DFT results

SrNi$_{3}$Ir$_{2}$ intermetallic (Cmcm)
functional: r²SCAN
first-neighbor distance r(Ni–Ir): 2.45 Å
first-neighbor distance r(Sr–Ni): 3.03 Å

Ba$_{2}$MnGaSe$_{5}$ (barium manganese gallium selenide) (Cmc2$_{1}$)
functional: r2SCAN+rVV10
first-neighbor distance r(Ga–Se): 2.35 Å
first-neighbor distance r(Mn–Se): 2.48 Å
first-neighbor distance r(Ba–Se): 3.20 Å

V$_{2}$Pd$_{8}$Au intermetallic (C2/m)
functional: r²SCAN
first-neighbor distance r(V–Pd): 2.65 Å
first-neighbor distance r(Pd–Au): 2.75 Å

Rb$_{4}$Ac$_{3}$PuO$_{8}$ (rubidium actinium plutonium oxide) (R-3m)
functional: r2SCAN+U
first-neighbor distance r(Pu–O): 2.44 Å
first-neighbor distance r(Ac–O): 2.53 Å
first-neighbor distance r(Rb–O): 3.00 Å

LaCmS$_{3}$ (Pnma)
functional: r²SCAN
Cm–S nearest-neighbor distance: 2.80 Å
first-neighbor distance r(La–S): 2.87 Å

CaEu$_{2}$IrO$_{6}$ (calcium europium iridium oxide) (P2$_{1}$/c)
functional: r²SCAN
first-neighbor distance r(Ir–O): 1.97 Å
first-neighbor distance r(Ca–O): 2.26 Å
first-neighbor distance r(Eu–O): 2.36 Å

CsPaPt$_{2}$Sb$_{2}$ (cesium protactinium platinum antimonide) (P-3m1)
functional: r2SCAN+rVV10
first-neighbor distance r(Pt–Sb): 2.64 Å
first-neighbor distance r(Pa–Pt): 2.99 Å
first-neighbor distance r(Cs–Sb): 3.81 Å

SrFe$_{2}$O$_{7}$B$_{2}$ (R32)
functional: r2SCAN+U
first-neighbor distance r(B–O): 1.37 Å
first-neighbor distance r(Fe–O): 1.78 Å
first-neighbor distance r(Sr–O): 2.54 Å

Ba$_{2}$Ce$_{2}$O$_{5}$ (barium cerium oxide) (C2/m)
functional: r2SCAN+U
first-neighbor distance r(Ce–O): 2.35 Å
first-neighbor distance r(Ba–O): 2.66 Å

Ca$_{3}$AsP (P2$_{1}$/c)
functional: r2SCAN+rVV10
first-neighbor distance r(Ca–P): 2.77 Å
first-neighbor distance r(Ca–As): 2.99 Å

Cs4PtS (P4/mmm)
functional: r²SCAN
first-neighbor distance r(Cs–Pt): 3.52 Å
first-neighbor distance r(Cs–S): 3.52 Å

Na2Be2F7 (C2/m)
functional: r²SCAN
first-neighbor distance r(Be–F): 1.50 Å
first-neighbor distance r(Na–F): 2.22 Å

WRh$_{5}$Ga$_{4}$ intermetallic (P4/mmm)
functional: r²SCAN
first-neighbor distance r(Rh–Ga): 2.59 Å
first-neighbor distance r(W–Rh): 2.75 Å

YHf2Cu6 (P6/mmm)
functional: r²SCAN
nearest-neighbour spacing d(Cu–Cu): 2.38 Å
first-neighbor distance r(Hf–Cu): 2.86 Å
first-neighbor distance r(Y–Cu): 2.90 Å

Zr4CoPdAs2 (Pm)
functional: r²SCAN
first-neighbor distance r(Co–As): 2.49 Å
first-neighbor distance r(Pd–As): 2.57 Å
first-neighbor distance r(Zr–Co): 2.65 Å
first-neighbor distance r(Zr–As): 2.74 Å

ScCoAs (scandium cobalt arsenide) (Pnma)
functional: r²SCAN
first-neighbor distance r(Co–As): 2.38 Å
first-neighbor distance r(Sc–As): 2.75 Å

CaYZn$_{3}$ intermetallic (Cmcm)
functional: r²SCAN
nearest-neighbour spacing d(Zn–Zn): 2.51 Å
first-neighbor distance r(Ca–Zn): 3.09 Å
first-neighbor distance r(Y–Zn): 3.11 Å

La$_{6}$Sb$_{3}$As$_{2}$Se (C2/m)
functional: r2SCAN+rVV10
first-neighbor distance r(La–As): 3.08 Å
first-neighbor distance r(La–Se): 3.15 Å
first-neighbor distance r(La–Sb): 3.19 Å

Ca4Au3 (R-3m)
functional: r²SCAN
first-neighbor distance r(Ca–Au): 3.09 Å

Y$_{5}$Au$_{2}$Si$_{2}$ (yttrium gold silicide) (Cmce)
functional: r²SCAN
nearest-neighbour spacing d(Si–Si): 2.53 Å
first-neighbor distance r(Y–Au): 2.94 Å
first-neighbor distance r(Y–Si): 2.99 Å

RbSrInCl6 (P-31c)
functional: r2SCAN+rVV10
first-neighbor distance r(In–Cl): 2.53 Å
first-neighbor distance r(Sr–Cl): 2.89 Å
first-neighbor distance r(Rb–Cl): 3.23 Å

YRuSb$_{2}$ (yttrium ruthenium antimonide) (P4/nmm)
functional: r²SCAN
first-neighbor distance r(Ru–Sb): 2.61 Å
nearest-neighbour spacing d(Sb–Sb): 3.10 Å
first-neighbor distance r(Y–Ru): 3.21 Å

Ba$_{5}$Fe$_{4}$S$_{11}$ (barium iron sulfide) (Pmn2$_{1}$)
functional: r2SCAN+rVV10
first-neighbor distance r(Fe–S): 2.21 Å
first-neighbor distance r(Ba–S): 3.12 Å

BaAsSe$_{2}$F (P-1)
functional: r2SCAN+rVV10
first-neighbor distance r(As–Se): 2.34 Å
first-neighbor distance r(Ba–F): 2.65 Å